DFT results

Calculations on an O atom (bonded to 1 In, 1 Ga and 1 Zn; to 2 In, 1 Ga and 1 Zn without the defect; 2.78 Å from the defect) at interstitial H (charge -1; as a hydroxyl; nearest metals Zn at 2.4 Å, In at 2.5 Å, Zn at 2.5 Å, Zn at 2.9 Å and Ga at 3.1 Å) in amorphous InGaZnO4 of low density (4.75 g/cm³) with LAK on r2SCAN geometries (remark: such values missed their lab check; a learned potential made the glass; metals trap two of the electrons, and in HSE06 such forms are almost never as stable as charge +1) yield a quadrupole coupling C_Q of ¹⁷O of -5.06 MHz.

Calculations on an ordered monolayer of the sulfonic acid C4H10O3S (R-SO3H → RSO3* + ½ H2, R = butyl) on adsorbate-free Ru(0001) surface (4.54 molecules/nm², 2 per cell) with r2SCAN+rVV10 on rev-vdW-DF2 geometries (remark: not checked against measurements) yield a reaction energy per molecule (from the uncoated surface and the gas, negative if favourable) of -2.43 eV and a work function of the uncoated surface of 5.16 eV.

Calculations on the reaction Mo(N(CH3)2)4(g) + 2 chd(g) → Mo(s) + 2 cyclo[CH2CH2CH2CH2CHCH](g) + 4 CH3NCH2(g) (chd: 1,3-cyclohexadiene) with CCSD(T) with measured sublimation enthalpies yield a reaction enthalpy at 298 K of -0.40 eV.

With ωB97M-V//r2SCAN+rVV10, we obtain for the reaction O-[C6H15Si]* + HfCl4 → O-HfCl3* + [C6H15Si]Cl at a full inhibitor layer of butyl(dimethylamino)dimethylsilane (bound by SiMe2(nBu)(NMe2) + H* → SiC6H15* + C2H7N; 2.1 per nm²) on amorphous SiO2 film surface with an areal OH density of 4.1/nm² (A = 1.45 nm² per cell) (remark: not checked against measurements; one patch of a glass that a learned potential made; the slab has a lower form) a transition-state energy (relative to the separated reactants) of 1.01 eV, an activation barrier (from the adsorbed state) of 1.98 eV, a reaction energy (from the separated reactants to the adsorbed products) of 0.30 eV and a reaction energy (from the separated reactants to the separated products) of 0.74 eV.

Calculations on tricarbonyl(trimethylenemethane)ruthenium adsorbed on a full inhibitor layer of 3-hexyne (bound by hexyne + H* → C6H11*; 2.5 per nm²) on amorphous HfO2 film surface with an areal OH density of 6.7/nm² (A = 1.19 nm² per cell) with ωB97M-V//r2SCAN+rVV10 (remark: not checked against measurements; one patch of a glass that a learned potential made) yield a molecular adsorption energy (negative if bound) of -0.63 eV.

Calculations on SiMe3(OH) adsorbed on Si(100)-(2×1), with one H on each dimer atom (adsorbed as the whole molecule, 0.85 per square nanometre) with r2SCAN+rVV10 yield a deformation energy of the surface of 0.01 eV, a deformation energy of the adsorbate of 0.03 eV, an interaction energy of the deformed adsorbate and surface of -0.41 eV and a nonlocal dispersion term of the adsorption energy of -0.27 eV.

With ωB97M-V/SMD//B3LYP-D4 with 12 explicit outer waters and a learned potential's vibrations, we obtain for the aqueous conversion of [Ge(H2PO4)2(OH)2(H2O)] (trigonal bipyramidal, singlet, ligand bound by 2 phosphoryl O, protonated at phosphoryl O ×4) to [Ge(H2PO4)(H3PO4)(OH)3(H2O)] (octahedral, singlet, ligand bound by 2 phosphoryl O, protonated at phosphoryl O ×5) (balanced by liquid water; ligand, in any protonation state: phosphate) (remark: not checked against measurements; unsure by about 10 kJ/mol; a species may have a lower form) a standard Gibbs energy change at 25 °C of 25.0 kJ/mol.